DFT results

3C-silicon carbide, titanium at the carbon position, net charge +2, off-centre Ti in the optimised geometry, akin to an interstitial with an adjacent vacancy by PBEsol (partly with r2SCAN force constants) + T-matrix (remark: not checked against measurements; the defect's scattering is probably a little low; a weak resonance can come from the cell's size; from a small supercell, whose images affect the defect strongly) -> phonon frequency at the scattering resonance 5.1 THz
diamond (carbon), molybdenum at a substitutional site, charge state -1, 1 unpaired electron by HSE06 (partly with r2SCAN force constants) + T-matrix (remark: not checked against measurements; leaves out scattering by the defect's spin or reorientation; rough, as its electronic state depends on the k-points; the force constants are rough) -> phonon frequency at the scattering resonance 5.4 THz